Computed values

When an Al atom occupying a Ge lattice site in LaCu2Ge2 (space group I4/mmm) (25% Al-doped) is calculated with RPBE, the density of electronic states g(E) within roughly 0.4 eV on either side of the Fermi level is 0.363 states/eV per atom.

We ran revPBE on Sr substituting for Sc in Y3ScCu4 (space group Im-3m) (1 in 4) and found that its density of electronic states g(E) within roughly 0.4 eV on either side of the Fermi level is 0.748 states/eV per atom.

When a Sb atom occupying a S lattice site (site 1 of 4) in ordered NbW0.5Mo0.5S4 (space group P-6m2) (1 of 24 replaced) is calculated with rev-vdW-DF2, the density of electronic states g(E) within roughly 0.4 eV on either side of the Fermi level is 0.381 states/eV per atom.

We ran DFT (PBEsol) on Mg substituting for Ag in Pt2ZnAg (space group P4/mmm) (1 in 8) and found that its density of electronic states g(E) within roughly 0.4 eV on either side of the Fermi level is 0.408 states/eV per atom.

We ran LAK on a Nb atom occupying a Hf lattice site in HfAl (space group P4/mmm) (6.25% Nb-doped) and found that its density of electronic states g(E) within roughly 0.4 eV on either side of the Fermi level is 0.600 states/eV per atom.

When a substitutional Zn impurity in In (indium) (space group I4/mmm) (1 of 27 replaced) is calculated with r2SCAN meta-GGA, the density of electronic states g(E) within roughly 0.4 eV on either side of the Fermi level is 0.414 states/eV per atom.

We ran PBE+D3(BJ) on NbWSe2Te2 (space group P3m1) (remark: doubtful) and found that its density of electronic states g(E) within roughly 0.4 eV on either side of the Fermi level is 0.457 states/eV per atom.

We ran PBE+D3(BJ) on SnReS4 (space group P-6m2) (remark: doubtful: the average over energy may be far from the value at the Fermi level itself, and can even change the other way) and found that its density of electronic states g(E) within roughly 0.4 eV on either side of the Fermi level is 0.342 states/eV per atom.

We ran r2SCAN meta-GGA on a neutral Ge-on-Sn antisite (site 1 of 2) in ordered Sn0.25Ge0.375Si0.375 (space group Pm) (calculated in a cell of 32 atoms) and found that its density of electronic states g(E) within roughly 0.4 eV on either side of the Fermi level is 0.054 states/eV per atom.

When B substituting for C in TaNbCN (space group R3m) (1 in 7) is calculated with DFT-LDA, the density of electronic states g(E) within roughly 0.4 eV on either side of the Fermi level is 0.316 states/eV per atom.

We ran DFT (PBEsol) on neutral O at an interstitial site in AuAg (space group R-3m) (calculated in a cell of 32 atoms) (remark: doubtful) and found that its density of electronic states g(E) within roughly 0.4 eV on either side of the Fermi level is 0.272 states/eV per atom.

We ran DFT (PBE) on GaB2AsSb2 (space group P3m1) and found that its density of electronic states g(E) within roughly 0.4 eV on either side of the Fermi level is 0.167 states/eV per atom.

When a Pb atom occupying an In lattice site in InNa3O2 (space group Pmmm) (1 of 4 replaced) is calculated with r2SCAN meta-GGA, the density of electronic states g(E) within roughly 0.4 eV on either side of the Fermi level is 0.221 states/eV per atom.

We ran DFT (PBE) on a neutral V vacancy in VTaC2 (space group R-3m) (28-atom cell) and found that its density of electronic states g(E) within roughly 0.4 eV on either side of the Fermi level is 0.388 states/eV per atom.

When a Bi atom occupying a Sn lattice site in ordered Sn0.125Ge0.625Si0.25 (space group P3m1) (1 of 4 replaced) is calculated with AM05 (remark: doubtful), the density of electronic states g(E) within roughly 0.4 eV on either side of the Fermi level is 0.131 states/eV per atom.

We ran DFT (PBE) on a Ta atom occupying a Lu lattice site in hexagonal Laves phase LuOs2 (25% Ta-doped) and found that its density of electronic states g(E) within roughly 0.4 eV on either side of the Fermi level is 0.902 states/eV per atom.